| compound | case | functional | remark | d(Ta–H) [Å] | shortest Ta–N bond length [Å] | longest Ta-N bond distance [Å] |
|---|---|---|---|---|---|---|
| bare cubic TaN(100), distorted | surface Ta atom (bonded to H and 5 N; 0.5 Å below the adsorbate-free surface's top heavy atom) beside reacted HCl (split into Cl (on Ta) and H (on Ta)), coverage 0.65 per nm² | r2SCAN+rVV10 | the thin slab distorts; the surface is metastable, as it has a lower form; other products may be lower | 1.78 | 2.14 | 2.35 |